Simulation summary

r2SCAN+rVV10 predicts that an interstitial Li atom in Bi3SbTe6 (space group R-3m, No. 166) (alloy with ordered site occupancies) has a Bader charge of the Li atom in charge state +1 of 0.88 e.